Computed values

* Al4NiIr2Ru in P4mm, (110) face, slab thickness = 6.3 Å: BLYP vacuum work function 4.35 eV
* InNi2Mg, film, in (10-10) orientation,, around 11 Å in thickness, indices relative to the ordered structure's axes, outermost In exchanged for Ga: r2SCAN vacuum work function 4.48 eV
* Ga2Y4O in I4/mmm, (100) face, slab thickness = 11.2 Å: r2SCAN vacuum work function 3.02 eV
* InCu3 in P63/mmc, (0001) face, slab thickness = 10.7 Å: PBEsol+D3(BJ) vacuum work function 4.69 eV
* La4CoTe2 in I4/mmm, (100) surface, 7.3 Å film: HSE06 vacuum work function 2.71 eV
* Au7Pd2Ca3 in C2/m, (100) face, slab thickness = 9.0 Å: r2SCAN vacuum work function 3.88 eV
* Ta2Rh2In, (001) film, about 8 Å thick (on the ordered crystal's own axes), with V for the outermost Ta: rVV10 vacuum work function 4.09 eV
* YBa2S3 in C2/m, (010) face, slab thickness = 6.3 Å: r2SCAN vacuum work function 2.43 eV
* CaPd2NiGa4 in R-3m, (10-10) surface, 3.6 Å film: PBEsol vacuum work function 4.13 eV
* V3Ru2Fe2 in R-3m, (0001) surface, 17.7 Å film: r2SCAN+rVV10 (remark: doubtful) vacuum work function 4.26 eV
* In2ZnAg4 in C2/m, (100) face, slab thickness = 11.9 Å: r2SCAN vacuum work function 3.95 eV
* Zn2AgMg in I-4m2, (100) face, slab thickness = 6.1 Å: r2SCAN (remark: doubtful: the cell's symmetry or starting geometry may have kept it from a lower structure) vacuum work function 4.04 eV
* Zn3Ru in I4/mmm, (100) face, slab thickness = 5.6 Å: HSE06 vacuum work function 4.39 eV
* ZnNi8Si2 in Immm, (001) face, slab thickness = 10.6 Å: LDA vacuum work function 5.15 eV
* Ti2ZrHfN4 in P4mm, (110) face, slab thickness = 6.6 Å: r2SCAN+rVV10 vacuum work function 2.38 eV
* Au4NiY5 in P4/mmm, (110) face, slab thickness = 5.0 Å: r2SCAN+rVV10 vacuum work function 3.33 eV
* InPtRhHf in I-4m2, (100) face, slab thickness = 4.2 Å: PBEsol vacuum work function 4.25 eV
* Cu3AgRu2 in Amm2, (010) face, slab thickness = 5.0 Å: HSE06 vacuum work function 4.53 eV
* Ta5Pt in Cmmm, (010) surface, 13.5 Å film: PBEsol vacuum work function 4.72 eV
* Al4ScY3 in P4/mmm, (110) face, slab thickness = 7.4 Å: PBEsol vacuum work function 3.74 eV
* In3Yb, film, in (111) orientation,, thickness ≈ 8 Å, Pb substituted for the outermost In: LDA (remark: doubtful) vacuum work function 4.06 eV
* V5Cr in Cmmm, (100) surface, 4.1 Å film: r2SCAN+rVV10 vacuum work function 4.63 eV
* SrPdAgSi2 in I-4m2, (100) surface, 4.3 Å film: r2SCAN+rVV10 vacuum work function 3.37 eV
* AuPdCs2O4 in Amm2, (010) face, slab thickness = 10.4 Å: HSE06 vacuum work function 4.15 eV
* Nb2MnS6, two-dimensional crystal: PBEsol vacuum work function 5.79 eV
* V2PtTe6, neutral Pt-on-vanadium antisite in a sheet, 27-atom simulation cell: HSE06 (remark: doubtful) vacuum work function 5.10 eV
* AlPtCa in Pnma, (100) face, slab thickness = 7.1 Å: HSEsol vacuum work function 4.26 eV
* Al6PdLa2, film, in (10-10) orientation,, around 10 Å in thickness, indices relative to the ordered structure's axes, outermost Al exchanged for Ga: optB88-vdW vacuum work function 2.82 eV
* WZrPdSe6, two-dimensional crystal: PBEsol (remark: doubtful) vacuum work function 5.32 eV
* Ga2AuPt, film, in (110) orientation,, slab thickness of about 9 Å, surface indexed in the ordered cell: MS1 vacuum work function 4.27 eV
* Zn2Co3Ge2 in R-3m, (0001) face, slab thickness = 12.9 Å: HSE06 vacuum work function 3.92 eV
* RhRuCaAs2 in I-4m2, (100) face, slab thickness = 8.2 Å: MS-B86bl vacuum work function 4.16 eV